1. CdCN₂ [No. 166]: mBJ calculated E_g (direct) 4.034 eV